Formula & System & Theory & Number of gauche bonds in the tails [per cell] & Mean number of bonds to the surface [per molecule] & Mean bond length from the molecule's O to the surface's Cu [Å] \\
\hline
bare Cu(100) & ordered monolayer of the carboxylic acid C12H25NO2 (R-COOH → RCOO* + ½ H2, R = 11-aminoundecyl), 5.26 molecules per nm², 2 per cell & rev-vdW-DF2 & 0 & 2.5 & 2.03 \\